First-principles data

| formula | system | functional | remark | result |
|---|---|---|---|---|
| gas-phase protolysis Cu(Me-amd) + CH3OH → Cu(CH3O) + HMe-amd | HMe-amd: N,N'-dimethylacetamidine, Me-amd: N,N'-dimethylacetamidinate | collision-limit rate theory on CCSD(T)//ωB97X-D3(BJ) | the same calculation in ωB97M-V missed its lab check on rates; no saddle was found, and the real rate may be far lower; the pair may be trapped as a complex | log10 of an upper bound on the rate constant in cm³ molecule⁻¹ s⁻¹ (100 °C, high-pressure limit) -18.0; log10 of an upper bound on the rate constant in cm³ molecule⁻¹ s⁻¹ (200 °C, high-pressure limit) -16.0; log10 of an upper bound on the rate constant in cm³ molecule⁻¹ s⁻¹ (300 °C, high-pressure limit) -14.6; log10 of an upper bound on the rate constant in cm³ molecule⁻¹ s⁻¹ (400 °C, high-pressure limit) -13.7 |
| ligand-exchange pathway from NbBr5 + AlCl3 to NbBr4Cl + AlBrCl2 in the gas phase | - | collision-limit rate theory on PW6B95-D3(BJ)//ωB97X-D3(BJ) | not checked against measurements; no saddle was found, and the real rate may be far lower | log10 of an upper bound on the rate constant in cm³ molecule⁻¹ s⁻¹ (100 °C, high-pressure limit) -9.8; log10 of an upper bound on the rate constant in cm³ molecule⁻¹ s⁻¹ (200 °C, high-pressure limit) -9.7; log10 of an upper bound on the rate constant in cm³ molecule⁻¹ s⁻¹ (300 °C, high-pressure limit) -9.7; log10 of an upper bound on the rate constant in cm³ molecule⁻¹ s⁻¹ (400 °C, high-pressure limit) -9.6 |
| gas-phase formation of Al(OOH)Cl2 and HCl from AlCl3 and H2O2 by protonolysis | - | collision-limit rate theory on CCSD(T)//ωB97X-D3(BJ) | the same calculation in ωB97M-V missed its lab check on rates; no saddle was found, and the real rate may be far lower; a second search found a slower path, over a saddle | log10 of an upper bound on the rate constant in cm³ molecule⁻¹ s⁻¹ (100 °C, high-pressure limit) -9.8; log10 of an upper bound on the rate constant in cm³ molecule⁻¹ s⁻¹ (200 °C, high-pressure limit) -9.8; log10 of an upper bound on the rate constant in cm³ molecule⁻¹ s⁻¹ (300 °C, high-pressure limit) -9.7; log10 of an upper bound on the rate constant in cm³ molecule⁻¹ s⁻¹ (400 °C, high-pressure limit) -9.7 |
| the gas-phase ligand exchange Ta(CH3)3Cl2 + BH3 → TaH(CH3)3Cl + BH2Cl | - | collision-limit rate theory on PW6B95-D3(BJ)//ωB97X-D3(BJ) | not checked against measurements; no saddle was found, and the real rate may be far lower | log10 of an upper bound on the rate constant in cm³ molecule⁻¹ s⁻¹ (100 °C, high-pressure limit) -19.8; log10 of an upper bound on the rate constant in cm³ molecule⁻¹ s⁻¹ (200 °C, high-pressure limit) -17.2; log10 of an upper bound on the rate constant in cm³ molecule⁻¹ s⁻¹ (300 °C, high-pressure limit) -15.5; log10 of an upper bound on the rate constant in cm³ molecule⁻¹ s⁻¹ (400 °C, high-pressure limit) -14.3 |
| ligand-exchange pathway from Al(CH3)2Cl + AlH(CH3)2 to AlH(CH3)Cl + Al(CH3)3 in the gas phase | - | collision-limit rate theory on ωB97M-V//ωB97X-D3(BJ) | not checked against measurements; no saddle was found, and the real rate may be far lower; the pair may be trapped as a complex | log10 of an upper bound on the rate constant in cm³ molecule⁻¹ s⁻¹ (100 °C, high-pressure limit) -10.4; log10 of an upper bound on the rate constant in cm³ molecule⁻¹ s⁻¹ (200 °C, high-pressure limit) -10.3; log10 of an upper bound on the rate constant in cm³ molecule⁻¹ s⁻¹ (300 °C, high-pressure limit) -10.1; log10 of an upper bound on the rate constant in cm³ molecule⁻¹ s⁻¹ (400 °C, high-pressure limit) -10.0 |
| gas-phase oxidative addition Ru(cymene) + SiH4 → RuH(cymene)(SiH3) | cymene: p-cymene | collision theory for hard spheres 5 Å across | not checked against measurements; no saddle was found, and the real rate may be far lower; needs a change of spin, so may be far slower; may be far slower at low pressure | log10 of an upper bound on the rate constant in cm³ molecule⁻¹ s⁻¹ (100 °C, triplet path, high-pressure limit) -9.4; log10 of an upper bound on the rate constant in cm³ molecule⁻¹ s⁻¹ (200 °C, triplet path, high-pressure limit) -9.3; log10 of an upper bound on the rate constant in cm³ molecule⁻¹ s⁻¹ (300 °C, triplet path, high-pressure limit) -9.3; log10 of an upper bound on the rate constant in cm³ molecule⁻¹ s⁻¹ (400 °C, triplet path, high-pressure limit) -9.3 |
| gas-phase insertion reaction of SiCl2 with NbF5 giving Nb(SiCl2F)F4 | - | collision theory for hard spheres 5 Å across | not checked against measurements; no saddle was found, and the real rate may be far lower; may be far slower at low pressure | log10 of an upper bound on the rate constant in cm³ molecule⁻¹ s⁻¹ (100 °C, high-pressure limit) -9.6; log10 of an upper bound on the rate constant in cm³ molecule⁻¹ s⁻¹ (200 °C, high-pressure limit) -9.5; log10 of an upper bound on the rate constant in cm³ molecule⁻¹ s⁻¹ (300 °C, high-pressure limit) -9.5; log10 of an upper bound on the rate constant in cm³ molecule⁻¹ s⁻¹ (400 °C, high-pressure limit) -9.4 |
| ligand-exchange pathway from TaF5 + TiCl4 to TaClF4 + TiCl3F in the gas phase | - | collision-limit rate theory on CCSD(T)//ωB97X-D3(BJ) | not checked against measurements; no saddle was found, and the real rate may be far lower | log10 of an upper bound on the rate constant in cm³ molecule⁻¹ s⁻¹ (100 °C, high-pressure limit) -10.9; log10 of an upper bound on the rate constant in cm³ molecule⁻¹ s⁻¹ (200 °C, high-pressure limit) -10.4; log10 of an upper bound on the rate constant in cm³ molecule⁻¹ s⁻¹ (300 °C, high-pressure limit) -10.1; log10 of an upper bound on the rate constant in cm³ molecule⁻¹ s⁻¹ (400 °C, high-pressure limit) -9.9 |